Simulation summary

- Al at the Σ13 (31-40)[0001] symmetric tilt grain boundary in hcp Ru, one solute atom per 0.83 nm²: r2SCAN (remark: only its sign was checked against measurements; the host has moments that may be an artifact) change in Griffith work of interfacial separation per solute atom (Rice-Wang, negative if embrittling), solute at the energetically preferred site on either fracture surface -0.70 eV, ΔW_sep (solute at its lowest-energy fracture-surface site) -0.13 J/m^2
- Al(111) surface carrying 1.2 adsorbed chlorine atoms per nm², with no termination before adsorption, reaction 1/2 Cl2(g) → Cl(surface), cell area 0.83 nm²: rev-vdW-DF2//r²SCAN+rVV10 (remark: r2SCAN+rVV10 missed its lab check) mean energy change of the reaction on going from zero to this coverage -2.14 eV
- amorphous phase of Si2N2O, reaction Si-N + NH3 → Si-NH2 + H-N of one molecule with one Si-N bond, single bond of length 1.76 Å chosen for a low saddle-point energy, nearest neighbours 2 O and 2 N for the attacked Si and 3 Si for the leaving N, angles to the bond at the latter 116° and 130°: transition-state theory on r²SCAN+rVV10 (remark: not checked against measurements; a learned potential made the glass; rough, as the saddle's unstable mode wasn't resolved; no tunnelling or back reaction) log₁₀(k0/s⁻¹) at 25 °C, with the zero-point term absorbed into the prefactor k0 13.6, base-10 logarithm of the unimolecular rate constant in s⁻¹ for reaction of the pre-reactive complex at 400 °C 9.0, log10 of the number of reactions per bond per second at 400 °C when equilibrated with the gas at 1 bar 0.6, log₁₀(k0/s⁻¹) at 400 °C, with the zero-point term absorbed into the prefactor k0 13.3, base-10 logarithm of the unimolecular rate constant in s⁻¹ for reaction of the pre-reactive complex at 900 °C 10.7, log10 of the number of reactions per bond per second at 900 °C when equilibrated with the gas at 1 bar 2.3
- Si(111), with one H on each top Si atom, etch step (*Si)SiF3 → *SiF + SiF2(g) (SiF2 leaving; once the site has reacted with 2 HF), 1.15 nm² cell: r²SCAN+rVV10 (remark: not checked against measurements) ΔEr for forming the adsorbed products, before they desorb 1.78 eV
- reaction MoCp(CO)2(NO)* + O* → Mo(CO)2(NO)* + cyclo[CH(O)CHCHCHCH]* on Mo(321): harmonic transition-state theory on RPBE//rev-vdW-DF2 (remark: only an estimate, as no saddle converged) log10 of the forward rate constant in site⁻¹ s⁻¹ at 200 °C and unit coverages -44.5, log10 of the forward rate constant in site⁻¹ s⁻¹ at 300 °C and unit coverages -34.0, log10 of the forward rate constant in site⁻¹ s⁻¹ at 400 °C and unit coverages -26.6, common logarithm of the rate constant of the back reaction in s⁻¹ per site, at 300 °C and unit coverages -23.4
- H2O2 adsorbed on bare AlN(10-10), coverage 1.08 per nm², reacted: split into O2 (on Al) and 2 × H (on N), 2 O-H bonds opened: RPBE-D3//r²SCAN+rVV10 (remark: not checked against measurements; other products may be lower) reactive adsorption energy from the gas (negative if exothermic) -3.93 eV
- free-standing 2H-WS2 monolayer containing Sn_W beside V_S: HSE06 (remark: such values missed their lab check) (0/+) defect level above the top of the valence band 0.19 eV, (0/+) defect level below the bottom of the conduction band 2.17 eV, CTL (+1/0) w.r.t. vacuum -5.93 eV, (-/0) defect level above the top of the valence band 1.16 eV, (-/0) defect level below the bottom of the conduction band 1.20 eV, CTL (0/-1) w.r.t. vacuum -4.95 eV
- Ni3Si in Pm-3m, Ni on Si's site: r2SCAN relaxation volume V_rel calculated with a supercell of 128 lattice sites 1.3 Å3, net atomic charge of antisite Ni from Bader analysis 0.13 e, magnetic moment of the nickel antisite defect atom 1.03 μB